wurtzite-structure AlN with 16.7% of its cation sites occupied by Sc, (0001) thin film under +2% biaxial strain, one quasirandom Al40Sc8N48 supercell, monodomain state
functional: GGA-PBEsol
remark: not checked against measurements
d33,eff of a clamped film along the film normal: 13.27 pm/V

HfO2:Ba (Pca2₁, 3.12% cation-site substitution, 1.56% of O sites vacant for charge balance), (001) film with ε_xx = ε_yy = +1% in the film plane, one quasirandom Hf31BaO63 supercell, monodomain, index 1 for the long axis, index 3 for the polarization direction relative to fluorite
functional: GGA-PBEsol
remark: not checked against measurements
d33,eff of a clamped film along the film normal: -4.72 pm/V

wurtzite-structure GaN with 33.3% of its cation sites occupied by In, (0001) thin film under -3% biaxial strain, one quasirandom Ga32In16N48 supercell, monodomain state
functional: r²SCAN+rVV10
remark: this method missed its lab check
d33,eff of a clamped film along the film normal: 1.57 pm/V

polar orthorhombic (Pca21) ZrO2 with Ge on 6.25% of the cation sites, (001) film at +1% biaxial strain, one quasi-random Zr30Ge2O64 cell, single domain, axis 1 the long one and 3 along the polarization as counted from fluorite
functional: LDA
remark: not checked against measurements
d33,eff of a clamped film along the film normal: -6.00 pm/V